First-principles data

ordered Sc3Ag2Al0.5In0.5 (I4/mmm), constrained to the Sc6Cu4AlIn lattice by r²SCAN (remark: without LO-TO splitting) → highest phonon wavenumber at q = 0 (without LO–TO splitting) 327 cm⁻¹
β1-Cu3Al (Fm-3m) by PET-OMat-S (machine-learned potential) (remark: without LO-TO splitting) → highest phonon wavenumber at q = 0 (without LO–TO splitting) 285 cm⁻¹
cesium hexafluorozirconate (Cs2ZrF6) (P-3m1) by PBEsol (remark: without LO-TO splitting) → highest phonon wavenumber at q = 0 (without LO–TO splitting) 562 cm⁻¹
SbTeSe (C2/m) by PET-OMAD-S (machine-learned potential) (remark: without LO-TO splitting) → highest phonon wavenumber at q = 0 (without LO–TO splitting) 205 cm⁻¹
BaRh3B2 (P6/mmm), ε_biax = +1% in the (0001) plane by HSE06 (remark: without LO-TO splitting) → highest phonon wavenumber at q = 0 (without LO–TO splitting) 559 cm⁻¹
wurtzite magnesium telluride (P6_3mc), -1% strain applied along the [11-20] axis by PET-MAD-S 1.6 (machine-learned potential) (remark: without LO-TO splitting) → highest phonon wavenumber at q = 0 (without LO–TO splitting) 279 cm⁻¹
YGa3 (Pm-3m) by r²SCAN (remark: without LO-TO splitting) → highest phonon wavenumber at q = 0 (without LO–TO splitting) 212 cm⁻¹
BaLiCu2 (R3m) by HSE06 (remark: without LO-TO splitting) → highest phonon wavenumber at q = 0 (without LO–TO splitting) 318 cm⁻¹
ScRuNiIn (F-43m) by GAM (remark: without LO-TO splitting) → highest phonon wavenumber at q = 0 (without LO–TO splitting) 247 cm⁻¹
InGaP2O8 (C2) by PBEsol (remark: without LO-TO splitting) → highest phonon wavenumber at q = 0 (without LO–TO splitting) 1139 cm⁻¹
RhCuTe4 (P2/m), at 8 gigapascals by PBEsol (remark: without LO-TO splitting) → highest phonon wavenumber at q = 0 (without LO–TO splitting) 226 cm⁻¹
La2BiO2 (I4/mmm) by SevenNet-l3i5 (machine-learned potential) (remark: without LO-TO splitting) → highest phonon wavenumber at q = 0 (without LO–TO splitting) 408 cm⁻¹
LiIrSe2 (R-3m), on the lattice of LiIrS2 by PBEsol (remark: without LO-TO splitting) → highest phonon wavenumber at q = 0 (without LO–TO splitting) 284 cm⁻¹
TiRhAs (F-43m) by LDA (remark: without LO-TO splitting) → highest phonon wavenumber at q = 0 (without LO–TO splitting) 265 cm⁻¹
La2Sc3P4As (Imm2), (010)-plane biaxial strain: +2.4%, cell clamped out of plane by r²SCAN (remark: without LO-TO splitting) → highest phonon wavenumber at q = 0 (without LO–TO splitting) 306 cm⁻¹
chromium diarsenide (CrAs2) (C2/m) by PBEsol (remark: without LO-TO splitting) → highest phonon wavenumber at q = 0 (without LO–TO splitting) 362 cm⁻¹
Pb4GeSe2Te3 (R3m) by PBEsol (remark: without LO-TO splitting) → highest phonon wavenumber at q = 0 (without LO–TO splitting) 150 cm⁻¹
Hf5Te (C2/m) by PBEsol (remark: without LO-TO splitting) → highest phonon wavenumber at q = 0 (without LO–TO splitting) 147 cm⁻¹
In2GeI4 (C2/m) by PBEsol (remark: without LO-TO splitting) → highest phonon wavenumber at q = 0 (without LO–TO splitting) 131 cm⁻¹
Cd3Ag (Cmmm) by SOGGA (remark: without LO-TO splitting) → highest phonon wavenumber at q = 0 (without LO–TO splitting) 165 cm⁻¹
BaPtCd3 (I4mm), constrained to the BaPtIn3 lattice by HSE06 (remark: without LO-TO splitting) → highest phonon wavenumber at q = 0 (without LO–TO splitting) 148 cm⁻¹
TiVCo2Bi2 (P-4m2) by PBEsol (remark: without LO-TO splitting) → highest phonon wavenumber at q = 0 (without LO–TO splitting) 252 cm⁻¹
NbRu5 (P-62m) by HSE06 (remark: without LO-TO splitting) → highest phonon wavenumber at q = 0 (without LO–TO splitting) 234 cm⁻¹
ordered TiS0.4Se1.2Te0.4 (P3m1), ε_biax = -1% in the (0001) plane by rVV10 (remark: without LO-TO splitting) → highest phonon wavenumber at q = 0 (without LO–TO splitting) 348 cm⁻¹